{"formula": "GeO2 in non-crystalline form", "case": "one H2O molecule", "xc": "transition-state theory on r2SCAN+rVV10", "remark": "not checked against measurements; a learned potential made the glass; may hold only below about 10^-1 Pa; uncertain by an order of magnitude or more; a real film may be far more permeable; in some cells what the saddle joins is unconfirmed, or one of the path's saddles is unconfirmed, so the barrier may be too low, or a lower path may be missing, or the gas only turns or shifts at the saddle", "log10 of the permeability in mol/(m s Pa) (dilute gas, 25 °C, median over 5 cells)": -13.5}
{"formula": "OH-terminated α-cristobalite SiO2(101) with 4.9 single Si-OH groups per nm²", "case": "band of the C-H stretch of CH bonded to two C and Ru (5 modes per cell) at the reacting site before the step O-Ru(C5H5)* + H2O → O-Ru(OH)* + CpH (earlier: RuCp2 binds at O-H and loses Cp as CpH), 1.6 nm² per periodic cell", "xc": "r2SCAN+rVV10", "mean length of the stretching bonds [Å]": 1.081, "Cartesian force constant between the bond's two atoms (along the bond) [eV/Å²]": 33.7}
{"formula": "GeAsSe", "sg": "Pnna", "case": "interstitial O, at the chemical-potential limit giving the lowest formation energy, Δμ(O) = -2.69 eV (elemental reference)", "xc": "r2SCAN+rVV10 with HSE06 band edges", "remark": "a lower state may be missing; not checked against measurements", "formation energy with Fermi level at valence band top (charge +1) [eV]": 1.38, "formation energy with Fermi level at valence band top (charge 0) [eV]": 1.58, "formation energy with Fermi level in mid gap [eV]": 1.58}
{"formula": "isolated slab with 5 metal-atom layers built from bulk ferroelectric Pca21 ZrO2 in the (111) orientation", "case": "polar axis [001], HCl-covered surfaces (1 HCl/46 Å² each)", "xc": "PBEsol on r2SCAN+rVV10 geometries", "remark": "not checked against measurements; includes the effect of the field from its faces' net charge; it may have no barrier to the lower form; only metastable", "excess energy per surface area (mean of both faces, relative to the crystal and free HCl at 0 K) [J/m²]": 0.679, "energy change from the bare film (per HCl taken up, negative if favorable) [eV]": -1.749}
{"formula": "H-terminated Si(001)-(2×1) slab with both in-plane lattice constants changed by −1.5%", "case": "neutral In atom on Si's site, A_cell = 2.29 nm²", "xc": "r2SCAN+rVV10", "Hirshfeld charge of the In atom (in the sixth atomic layer) [e]": 0.09, "Hirshfeld charge of the In atom (in the ninth atomic layer) [e]": 0.09, "Hirshfeld charge of the In atom (in the top atomic layer, without that site's H) [e]": 0.22}
{"formula": "2×1 reconstruction of the clean Ge(001) surface", "case": "reaction Si3H8(g) → Si3H7* + H* (dissociative adsorption) at neighbouring atoms of two dimers in one row (bare Ge and bare Ge), in-plane supercell area 2.56 nm²", "xc": "rev-vdW-DF2//r2SCAN+rVV10", "remark": "r2SCAN+rVV10 missed its lab check on barriers", "activation barrier (from the adsorbed state) [eV]": 0.47, "transition-state energy (relative to the separated reactants) [eV]": -0.12, "reverse barrier [eV]": 1.26, "overall barrier (largest rise from any state to a later one) [eV]": 0.47}
{"formula": "Al(CH3)3 adsorbed on Mo(110) precovered with 2.3 acac per nm²", "case": "1.75 nm² cell, acac: acetylacetonate", "xc": "rev-vdW-DF2", "remark": "this method missed its lab check on clean surfaces; an adsorbed state may be short-lived; the layer has a lower arrangement that the search missed; the clean surface's cell may differ in width", "change in adsorption energy from the clean surface (positive if weaker) [eV]": 0.75}
{"formula": "zinc on the hafnium site near the interface of a-HfO2 on a-InGaZnO4", "case": "1.3 Å deep in the a-HfO2 layer measured from interface 2, bonded to 6 O", "xc": "HSE06", "remark": "one site in one model; a metastable level; includes a wider rearrangement of the stack; involves a charge at which the stack's own anions bond to each other; this method missed its lab check", "transition level above valence band of amorphous HfO2 (+1/0) [eV]": 1.03, "transition level below conduction band of amorphous HfO2 (+1/0) [eV]": 4.53, "transition level above valence band of amorphous InGaZnO4 (0/-1) [eV]": 2.39, "transition level below conduction band of amorphous InGaZnO4 (0/-1) [eV]": 0.24, "transition level above valence band of amorphous HfO2 (0/-1) [eV]": 1.89, "transition level below conduction band of amorphous HfO2 (0/-1) [eV]": 3.66}